Simulation summary

AlVO4 (C2/m); MACE-MPA-0 (machine-learned potential); bulk modulus B_0: 138 GPa
Cd2Si2P3Sb (C2); PET-OMat-S (machine-learned potential); bulk modulus B_0: 63 GPa
Al3BP3Sb (Amm2); PBEsol; bulk modulus B_0: 87 GPa
Cs5H4F (C2/m); PET-MAD-S 1.6 (machine-learned potential); bulk modulus B_0: 11 GPa
Hf2S (P-3m1); PBEsol; bulk modulus B_0: 147 GPa
IrPSe (P2_13); PET-OMat-S (machine-learned potential); bulk modulus B_0: 174 GPa
In2SnS5 (P1); PBEsol; bulk modulus B_0: 16 GPa
LiIn3Mn4Sn4 (I4mm); MACE-MPA-0 (machine-learned potential); bulk modulus B_0: 43 GPa
ZnHgGe2O6 (R3); SevenNet-l3i5+D3(BJ) (machine-learned potential); bulk modulus B_0: 185 GPa
MgHg3SeTe3 (Amm2); PET-OMat-S (machine-learned potential); bulk modulus B_0: 35 GPa
Nb2VMn3Al6 (Imm2); MACE-MPA-0 (machine-learned potential); bulk modulus B_0: 145 GPa
In3AlAsSb3 (R3m); MACE-MPA-0 (machine-learned potential); bulk modulus B_0: 45 GPa
Ti2NP (R3m); MACE-MPA-0 (machine-learned potential); bulk modulus B_0: 213 GPa
CsZnInBr4Cl2 (C2); PBEsol; bulk modulus B_0: 16 GPa
HfSn4S3Se7 (P3m1); rVV10; bulk modulus B_0: 35 GPa
Sn2TiSiO6 (R3); rVV10; bulk modulus B_0: 47 GPa
Ti4PdHg (P4/mmm); SevenNet-l3i5 (machine-learned potential); bulk modulus B_0: 130 GPa
B4PAsSb2 (I-42m); PBEsol; bulk modulus B_0: 126 GPa
Ir4GeSi (P4/mmm); PBEsol; bulk modulus B_0: 262 GPa
BaAgSn3 (I4mm); PBEsol; bulk modulus B_0: 52 GPa
Mg6LaHf (P4/mmm); PBEsol; bulk modulus B_0: 45 GPa
GdGa3O6 (R3); r2SCAN; bulk modulus B_0: 185 GPa
TiNiAg (I4mm); HSE06; bulk modulus B_0: 146 GPa
LaScCu2 (P4/mmm); PET-OMat-S (machine-learned potential); bulk modulus B_0: 66 GPa